Calculated properties

- (010) β-Ga2O3 hydroxylated to 5.8 bridging and 5.8 terminal OH/nm², surface Ga atom (bonded to 5 O; 1.6 Å below the adsorbate-free surface's top heavy atom) beside the adsorbed product of the step O-H* + Si2Cl6 → O-Si(SiCl3)Cl2* + HCl (SiCl3 = trichlorosilyl), coverage 0.73 per nm²: HSE06 ΔSCF on r²SCAN+rVV10 geometries (remark: its lab check passed, but had no case like this; the product may have lower forms) core-level Ga 2p3/2 binding-energy shift (relative to the substrate's own line) 0.33 eV
- β-Si3N4(0001) with 6.0 NH2 and 6.0 NH per nm², reaction N-H* + Ge(OEt)4 → N-Ge(OEt)3* + EtOH (first ligand exchange), 1.50 nm² cell: r²SCAN+rVV10 (remark: charges from the smooth valence density) Bader charge of the reacting N atom at the transition state -1.71 e, Bader charge of the reacting H atom at the transition state 0.55 e, Bader charge of the reacting Ge atom at the transition state 2.38 e, Bader charge of the reacting O atom at the transition state -1.20 e
- gallium nitride, beryllium on the gallium site adjacent to a missing gallium atom, net spin 2 μB at charge -2 and 1 μB at charge -3: HSE06 (remark: the pair isn't bound at some charges; from an extrapolated curve; such barriers missed their lab check, and real ones can be far lower) classical capture barrier from the configuration-coordinate curves (electron capture at charge -2) 0.07 eV
- TiN [Fm-3m], cleavage through a sheet of Nb on Ti sites in the (100) plane, 2.79 Nb per nm² or 1 per 4 primitive cells of the plane, neutral cell, cut between atomic planes 2.12 Å apart, with Ti and N outermost on both sides: r²SCAN (remark: not checked against measurements) change in the relaxed work of separation per Nb atom (its segregation energy from the crystal to the new surface, negative if it embrittles) -0.21 eV, relative change in the relaxed work of separation (from the pure crystal's) -3.2 %, relaxed work of separation (both faces together) 2.86 J/m²
- zircon-type hafnium silicate, lanthanum on the hafnium site adjacent to a hydrogen interstitial defect, in its lowest form at each charge: HSEsol (remark: the supercell may bias an open shell's anisotropy; not checked against measurements) slope of the formation energy with tensile biaxial strain in the (001) plane (charge +1, Fermi level at the valence band top) -314 meV/%, slope of the formation energy with tensile strain under uniaxial stress along [100] (charge +1, Fermi level at the valence band top, minimum over orientations) -179 meV/%, slope of the formation energy with tensile strain under uniaxial stress along [100] (charge +1, Fermi level at the valence band top, maximum over orientations) -117 meV/%
- cubic diamond (carbon), substitutional magnesium atom, net spin 3 μB at charge +1 and 2 μB at charge 0: HSE06 (remark: such values missed their lab check) emission width at 0 K (electron capture at charge +1) 0.27 eV, emission width at 0 K (hole capture at charge 0) 0.27 eV
- cobalt disilicide [Fm-3m], random substitution of cobalt by copper, 12.1 per 100 lattice sites, or 36% of the Co sites: r²SCAN on PBEsol geometries density of states at the Fermi level 0.21 states/(eV atom)
- reaction Ir(cod)(Cp)* → Ir(cyclo[CH2CH2CHCHCH2CHCHCH])(Cp)* + H* on Ir(100), cod: 1,5-cyclooctadiene: optB88-vdW//rev-vdW-DF2 (remark: this method puts whole depositions too far uphill; an adsorbate's ring lies on the surface, and has nearly left its metal) reaction energy (each species adsorbed separately) -3.14 eV
- Si on Ga's site with added H near the interface of amorphous SiO2 on β-Ga2O3(-201), 2.5 Å into the β-Ga2O3 from interface 1: HISS (remark: one site in one model; shallow levels aren't counted; its depth differs with its charge) stable charge across the gap of β-Ga2O3 2 e
- Si-terminated hexagonal MoSi2(10-11) slab with H in a subsurface interstitial position, the most weakly bound atom of an adsorbed layer of 9.8 H atoms/nm² (7 per cell), with the others left on the surface, most stable site up to 2.15 Å deep: rev-vdW-DF2 (remark: this method missed its lab check on pure metals) energy relative to H on the surface 1.14 eV
- single Co adatom on the Cu(111) surface alloy with 25 at.% Pt in the outermost layer: transition-state theory on r²SCAN+rVV10 (remark: not checked against measurements; the added element's arrangement is assumed) rate per path of hopping in the easiest direction (25 °C) 2.4e+09 s⁻¹, rate per path of hopping in the easiest direction (100 °C) 9.8e+09 s⁻¹, rate per path of hopping in the easiest direction (250 °C) 4.8e+10 s⁻¹, rate per path of hopping in the easiest direction (400 °C) 1.2e+11 s⁻¹
- RuO2/o-Hf0.5Zr0.5O2/RuO2 stack in short circuit ((001)-oriented Pca2_1 film, O-terminated (100) electrodes), 6 cation planes thick, ordered alloy, rutile RuO2 strained to fit the film, abrupt single-domain model, polarization counted from cubic fluorite, polarity named as it started, at the interface that the polarization points toward: r²SCAN+rVV10 (remark: not checked against measurements; the film distorted out of its phase; the film reconstructed here) distance from the film's outermost cations to the electrode's first plane 1.57 Å, buckling of the electrode's first plane 0.51 Å, Bader charge of the nearer half of the electrode -1.77 e/nm², mean Bader charge of the film's outermost O -1.12 e, greatest height of the film's O beyond its outermost cations 1.33 Å
- aqueous reaction of Br2 with GeH2(GeH3)-GeH3 (a model cluster for germanium) that oxidizes the Ge–Ge bond, 3 further explicit waters, etchant at 1 mol/L, one-step oxidation: LC-ωPBE-D3(BJ)/SMD//B3LYP-D4 (remark: this method missed its lab check; ωB97M-V's barriers for Ge and SiGe are far above those from measured etch rates) Gibbs energy barrier at 25 °C (largest rise from the reactants or any minimum reached first) 118.2 kJ/mol, log10 of the Eyring rate per bond in s⁻¹ (25 °C, 1 mol/L of etchant) -7.9
- XeF2 adsorbed on Si(100)-(2×1) with one NH2 and one H per dimer, all NH2 on the same side of the row, coverage 0.85 per nm², intact: r²SCAN+rVV10 (remark: at best metastable, as a reacted form is lower in r2SCAN+rVV10) net Bader charge on the adsorbate -0.04 e, vacuum level shift on adsorption -0.05 eV
- amorphous In-Ga-Zn oxide (In:Ga:Zn = 1:1:4), Zn atom (with a share of the trapped electrons; neighbours O at 2.03, 2.03 and 2.04 Å; nearest metal Zn at 2.67 Å; 1.66 Å from the defect) at an O vacancy with one H 3.4 Å away (charge -1; as H on metal; the missing O was bonded to 1 Ga and 2 Zn; the metals nearest to the vacant site are Zn at 1.6 Å, Zn at 1.7 Å, Zn at 2.1 Å, Zn at 2.2 Å and Zn at 3.3 Å): HSE06 on r²SCAN geometries (remark: such values missed their lab check; a learned potential made the glass; it may ionize in a larger cell; metals trap two of the electrons, and in HSE06 such forms are almost never as stable as charge +1; includes a lasting rearrangement of the glass) quadrupole coupling C_Q of ⁶⁷Zn 19.2 MHz, field-gradient asymmetry η 0.14
- wurtzite AlN [P63mc], Ga on Al's site next to Li on Al's site, charge 0, spin 1, about Cs symmetry, nucleus: Al with 4 N at 1.87 to 1.92 Å, 1.92 Å from the atom with the most spin: r²SCAN on HSE06 geometries (remark: the isotropic part lacks core polarization) isotropic ²⁷Al hyperfine coupling a -11.6 MHz, axial ²⁷Al hyperfine coupling b (A∥ = a + 2b) 0.52 MHz
- (0001)-oriented hexagonal La2O3 with a hydroxylated surface carrying 10.0 OH sites per nm², F atom (in F5W; bonded to W; F-W 1.87 Å) of the adsorbed product of the step O-H* + WF6 → O-WF5* + HF, coverage 0.83 per nm²: r²SCAN+rVV10 (remark: one of several forms of this termination; the surface is metastable, as it has a lower form; the product may have lower forms) height above the adsorbate-free surface's top heavy atom 2.3 Å
- hydroxylated monoclinic ZrO2 (-111) facet with 4.5 μ-OH groups per nm², surface O atom (bonded to 3 Zr, and to Zr of the adsorbate; 1.9 Å below the adsorbate-free surface's top heavy atom) beside the adsorbed product of the step O-H* + (O)2Zr(NMe2)2* → (O)3Zr(NMe2)* + HNMe2 (earlier: Zr(NMe2)4 binds at O-H and loses NMe2 as HNMe2, then the grafted group loses NMe2 as HNMe2 to another O-H), coverage 0.75 per nm²: r²SCAN on r²SCAN+rVV10 geometries (remark: the product may have lower forms) Bader charge of O (ground state) -1.33 e, Bader charge of O (with the core hole, counting its charge) -0.83 e
- free-standing Hf0.5Zr0.5O2 slab (parent phase: tetragonal P42/nmc, orientation: (101), cation layers: 6), indexed on a 3.6 × 3.6 × 5.2 Å cell, Hf and Zr in alternate planes, bare, doped with 1 Zn for Hf and 1 O vacancy per 45 Å² cell, dopants in the second cation layer: LDA on r²SCAN+rVV10 geometries (remark: not checked against measurements; the doped film is only metastable) solution energy (taking up wurtzite ZnO and giving off monoclinic HfO2) 0.650 eV per Zn, change on doping in the vacuum-level step (face near the dopants minus far face) -0.84 eV
- the second intermediate in the aqueous cleavage of the Si-N bond of Si(NH2)F2-NHSiH3 (a cluster model of silicon nitride) by two HF, 3 further explicit waters, etchant at 1 mol/L, its parts already together, associative path; at this point: adduct: B3LYP-D4/C-PCM Si-N distance (bond to the leaving group) 1.814 Å
- zirconium disilicide [Cmcm], magnesium impurity atoms dissolved, rich limits set by the pure elements or spontaneous vacancies, ignoring other compounds: PBEsol on r²SCAN geometries (remark: the same calculation in r2SCAN missed its lab check) equilibrium activation energy of diffusion by Si vacancies, from its most stable site (Zr-rich) 1.24 eV, equilibrium activation energy of diffusion by Si vacancies, from its most stable site (Si-rich) 2.51 eV
- quartz (silica) [P3_221], arsenic on the silicon site adjacent to sulfur on the oxygen site, charge 0, spin 1/2, about C1 symmetry, nucleus: As with 3 O at 1.75 to 1.79 Å and 1 S at 2.34 Å, part of the defect, 2.34 Å from the atom with the most spin: r²SCAN on HSE06 geometries (remark: the isotropic part lacks core polarization; in a test radical the isotropic part was over 25% off the all-electron value) isotropic ⁷⁵As hyperfine coupling a 3314 MHz, axial ⁷⁵As hyperfine coupling b (A∥ = a + 2b) 62.6 MHz
- o-Hf0.5Zr0.5O2(100) on a-SiO2, Zr atom (bonded to 1 H at 2.05 Å and 6 O at 2.05 to 2.42 Å; bonded to the added H; 1.4 Å into the orthorhombic Hf0.5Zr0.5O2 from the interface) at an O vacancy with added H (charge +1; 0.4 Å into the orthorhombic Hf0.5Zr0.5O2 from the interface) in a stack: PBEsol ΔSCF on HSE06 geometries (remark: atoms' shifts narrowly missed their lab check; one small model of the interface; the alloy is an ordered stand-in; includes a wider rearrangement of the stack) core-level Zr 3d binding-energy shift (relative to the mean line inside the orthorhombic Hf0.5Zr0.5O2 without the defect) 0.53 eV, initial-state part of the Zr 3d shift (relative to the mean line inside the orthorhombic Hf0.5Zr0.5O2 without the defect) 0.55 eV, final-state (screening) part of the Zr 3d shift (relative to the mean line inside the orthorhombic Hf0.5Zr0.5O2 without the defect) -0.02 eV
- peracetic acid (PAA) oxidation of the Si–Si bond of the Si model cluster Si(OH)3–SiH2F in aqueous solution, 3 further explicit waters, etchant at 1 mol/L, multistep oxidation: ωB97M-V/SMD//B3LYP-D4 (remark: this method missed its lab check; in ωB97M-V/SMD it lies below a neighboring minimum, so is no barrier from that side) Gibbs energy of the first transition state relative to the separated reactants (Si-O forms and H transfer, 25 °C) 26.6 kJ/mol
- the reaction H2* → 2 H* on Si-terminated MnP-type RhSi(011) (axes b < a < c) precovered with 18.9 F per nm², 1.58 nm² cell: r²SCAN+rVV10//rev-vdW-DF2 (remark: not checked against measurements; the surface itself rearranges; the layer rearranges into a lower form than its reference; an adsorbed state may be short-lived; the layer has a lower arrangement that the search missed; may include a further rebuilding of the surface) reaction energy (each species adsorbed separately) 2.78 eV
- Cl-for-O substitution in amorphous In-Ga oxide with 2 In to every 1 Ga, mean over sites: DD-PBE0 (remark: a learned potential made the glass; not checked against measurements; a lower hop is often missed; one hop doesn't show how mobile it is) lowest single-hop barrier (charge +1, Cl moves to another place) 1.64 eV
- amorphous Ga-Zn oxide (Ga:Zn = 1:1), O atom (bonded to 2 Ga and 1 Zn; 2.48 Å from the defect) at interstitial H (charge -1; as H on metal; nearest metals Zn at 1.6 Å, Ga at 1.8 Å, Zn at 2.4 Å, Ga at 3.0 Å and Zn at 3.1 Å): LAK on r²SCAN geometries (remark: such values missed their lab check; a learned potential made the glass; usually not the lowest form at this charge) quadrupole coupling C_Q of ¹⁷O 4.13 MHz
- the reactant complex of the gas-phase ligand exchange Mo(N(CH3)2)4 + Al(CH3)3 → Mo(N(CH3)2)3(CH3) + Al(N(CH3)2)(CH3)2, singlet: PW6B95-D3(BJ)//ωB97X-D3(BJ) (ωB97X-V for some structures) (remark: not checked against measurements; spin-contaminated) enthalpy at 298 K relative to the separated reactants -105.8 kJ/mol
- amorphous Al3O3N, reaction Al-O + HBr → Al-Br + H-O of one molecule with one Al-O bond, at one 1.79 Å bond picked as typical, with the attacked Al bonded to 2 O and 2 N, and the leaving O to 3 Al at angles of 119° and 139° to the bond, before the molecule comes: r²SCAN+rVV10 (remark: a learned potential made the glass) Bader charge of the attacked Al 2.44 e, Bader charge of the leaving O -1.68 e
- P-4m2 phase of InAlP2 in which magnesium substitutes for 12.5% of the indium atoms (1.4×10²¹ dopants per cm³), ordered alloy, periodic array of neutral dopants, at the undoped r2SCAN lattice, no spin-orbit coupling: HSE06 on r²SCAN geometries (remark: not checked against measurements) number of free holes per dopant 1, calculated band gap of the undoped host 2.266 eV
- near-surface F out-diffusion in Ti(0001), 1.9 F atoms/nm², from its most stable site up to 2.15 Å deep to that on the surface: RPBE + harmonic transition-state theory on rescaled rev-vdW-DF2 geometries and vibrations (remark: not checked against measurements; magnetic, but relaxed without spin) log10 of the rate constant in s⁻¹ (200 °C) 11.6, log10 of the rate constant in s⁻¹ (300 °C) 11.9, log10 of the rate constant in s⁻¹ (400 °C) 12.0
- initially bare InP(110), after adsorbing 10.9 Cl per nm², removal of one surface atom as InCl3(g), 1.47 nm² cell: rev-vdW-DF2//r²SCAN+rVV10 (remark: not checked against measurements; a rebuilt layer, which a real surface needn't reach; an upper bound) removal energy (at the easiest site found, with any ligands taken from the surface) 2.07 eV